{"compound": "HfZrO4", "space_group": "Pc", "system": "interstitial N, net spin 0 μB at charge +3 and 1 μB at charge +2, in a metastable form at charge +2", "method": "HSE", "remark": "from an extrapolated curve; such values missed their lab check", "ΔE_rel at q = +2, initial geometry q = +3 [eV]": 4.66}
{"compound": "α-quartz SiO2", "system": "Zr_{Si}–As_{Si} center, total magnetic moment 1 μB for q = 0 and 0 μB for q = -1", "method": "DD-r2SCAN", "remark": "one charge is never the lowest (negative U); such values missed their lab check", "ΔE_rel at q = 0, initial geometry q = -1 [eV]": 2.03, "Huang-Rhys parameter for charge state 0, from the relaxed geometry of charge state -1": 83, "effective vibrational quantum ħΩ at charge 0 along the generalized coordinate Q between charge states 0 and -1 [meV]": 21, "ΔE_rel at q = -1, initial geometry q = 0 [eV]": 2.36, "Huang-Rhys parameter for charge state -1, from the relaxed geometry of charge state 0": 96, "effective vibrational quantum ħΩ at charge -1 along the generalized coordinate Q between charge states 0 and -1 [meV]": 22}
{"compound": "rock-salt MgO", "system": "Ni_{Mg}, total magnetic moment 0 μB for q = +2 and 1 μB for q = +1", "method": "r²SCAN", "remark": "such values missed their lab check", "ΔE_rel at q = +2, initial geometry q = +1 [eV]": 1.10, "Huang-Rhys parameter for charge state +2, from the relaxed geometry of charge state +1": 16, "effective vibrational quantum ħΩ at charge +2 along the generalized coordinate Q between charge states +2 and +1 [meV]": 59, "ΔE_rel at q = +1, initial geometry q = +2 [eV]": 1.27, "Huang-Rhys parameter for charge state +1, from the relaxed geometry of charge state +2": 19, "effective vibrational quantum ħΩ at charge +1 along the generalized coordinate Q between charge states +2 and +1 [meV]": 60}
{"compound": "α-Al2O3", "space_group": "R-3c", "system": "Si_{Al}, total magnetic moment 0 μB for q = +1 and 1 μB for q = 0", "method": "HSE", "remark": "one charge is never the lowest (negative U); from an extrapolated curve; such values missed their lab check", "ΔE_rel at q = 0, initial geometry q = +1 [eV]": 2.20, "Huang-Rhys parameter for charge state 0, from the relaxed geometry of charge state +1": 44}
{"compound": "monoclinic Ga2O3", "system": "v_{O}–Be_{Ga} center, Ga site with 4 O neighbours at a mean 1.84 Å and O site with 3 Ga neighbours at a mean 1.91 Å, magnetic moment 1 μ_B at q = 0 and 0 μ_B at q = -1, metastable configuration at q = -1", "method": "r²SCAN", "remark": "one charge is never the lowest (negative U); such values missed their lab check", "ΔE_rel at q = 0, initial geometry q = -1 [eV]": 1.77, "Huang-Rhys parameter for charge state 0, from the relaxed geometry of charge state -1": 73, "effective vibrational quantum ħΩ at charge 0 along the generalized coordinate Q between charge states 0 and -1 [meV]": 21, "effective vibrational quantum ħΩ at charge -1 along the generalized coordinate Q between charge states 0 and -1 [meV]": 22}
{"compound": "diamond cubic Si", "space_group": "Fd-3m", "system": "Bi on Si's site next to Sb on Si's site, net spin 1 μB at charge +1 and 0 μB at charge 0", "method": "HSE", "remark": "it has rearranged away from the named sites; the pair isn't bound at some charges; such values missed their lab check", "ΔE_rel at q = +1, initial geometry q = 0 [eV]": 0.43}
{"compound": "zinc-blende GaAs", "space_group": "F-43m", "system": "interstitial Ta, net spin 3 μB at charge +2 and 2 μB at charge +1", "method": "DD-r2SCAN", "remark": "such values missed their lab check", "ΔE_rel at q = +2, initial geometry q = +1 [eV]": 0.19, "Huang-Rhys parameter for charge state +2, from the relaxed geometry of charge state +1": 13, "effective vibrational quantum ħΩ at charge +2 along the generalized coordinate Q between charge states +2 and +1 [meV]": 14, "ΔE_rel at q = +1, initial geometry q = +2 [eV]": 0.19, "Huang-Rhys parameter for charge state +1, from the relaxed geometry of charge state +2": 11, "effective vibrational quantum ħΩ at charge +1 along the generalized coordinate Q between charge states +2 and +1 [meV]": 16}
{"compound": "zinc-blende Si0.5Ge0.5", "system": "v_{Si}–Sb_{Si} center, ordered-alloy cell, N↑ − N↓ equivalent to 1 μB with defect charge 0 and 2 μB with defect charge -1", "method": "HSE", "remark": "the same atoms are lower as another defect; the spin is unsure; such values missed their lab check", "ΔE_rel at q = 0, initial geometry q = -1 [eV]": 0.11, "Huang-Rhys parameter for charge state 0, from the relaxed geometry of charge state -1": 8.7, "effective vibrational quantum ħΩ at charge 0 along the generalized coordinate Q between charge states 0 and -1 [meV]": 12, "ΔE_rel at q = -1, initial geometry q = 0 [eV]": 0.12, "Huang-Rhys parameter for charge state -1, from the relaxed geometry of charge state 0": 9.4, "effective vibrational quantum ħΩ at charge -1 along the generalized coordinate Q between charge states 0 and -1 [meV]": 12}
{"compound": "wurtzite GaN", "system": "v_{N}–P_{N} center, total magnetic moment 0 μB for q = +3 and 1 μB for q = +2", "method": "DD-r2SCAN", "remark": "one charge is never the lowest (negative U); such values missed their lab check", "ΔE_rel at q = +3, initial geometry q = +2 [eV]": 0.84, "Huang-Rhys parameter for charge state +3, from the relaxed geometry of charge state +2": 39, "effective vibrational quantum ħΩ at charge +3 along the generalized coordinate Q between charge states +3 and +2 [meV]": 19, "ΔE_rel at q = +2, initial geometry q = +3 [eV]": 0.93, "Huang-Rhys parameter for charge state +2, from the relaxed geometry of charge state +3": 39, "effective vibrational quantum ħΩ at charge +2 along the generalized coordinate Q between charge states +3 and +2 [meV]": 21}
{"compound": "hexagonal La2O3", "system": "Bi_{La}, M_tot = 0 μ_B at q = 0, M_tot = 1 μ_B at q = -1, metastable state at q = 0", "method": "HISS", "remark": "one charge is never the lowest (negative U); from an extrapolated curve; such values missed their lab check", "ΔE_rel at q = -1, initial geometry q = 0 [eV]": 1.72, "Huang-Rhys parameter for charge state -1, from the relaxed geometry of charge state 0": 67}
{"compound": "monoclinic HfO2", "system": "v_{O}–S_{O} center, O sites with 3 Hf ligands, mean bond length 2.08 Å, and 3 Hf ligands, mean bond length 2.08 Å, net spin moment 0 μB when the charge is 0 and 1 μB when it is -1, metastable geometry at charge 0", "method": "HSE", "remark": "one charge is never the lowest (negative U); such values missed their lab check", "ΔE_rel at q = 0, initial geometry q = -1 [eV]": 0.87, "Huang-Rhys parameter for charge state 0, from the relaxed geometry of charge state -1": 27, "effective vibrational quantum ħΩ at charge 0 along the generalized coordinate Q between charge states 0 and -1 [meV]": 24, "effective vibrational quantum ħΩ at charge -1 along the generalized coordinate Q between charge states 0 and -1 [meV]": 24}
{"compound": "4H-SiC", "space_group": "P6_3mc", "system": "v_{C}–B_{C} center, C(k) and C(k) sites, total magnetization 0 μ_B (q = +1) and 1 μ_B (q = 0)", "method": "DD-r2SCAN", "remark": "such values missed their lab check", "ΔE_rel at q = +1, initial geometry q = 0 [eV]": 0.65, "Huang-Rhys parameter for charge state +1, from the relaxed geometry of charge state 0": 15, "effective vibrational quantum ħΩ at charge +1 along the generalized coordinate Q between charge states +1 and 0 [meV]": 40, "ΔE_rel at q = 0, initial geometry q = +1 [eV]": 0.59, "Huang-Rhys parameter for charge state 0, from the relaxed geometry of charge state +1": 14, "effective vibrational quantum ħΩ at charge 0 along the generalized coordinate Q between charge states +1 and 0 [meV]": 38}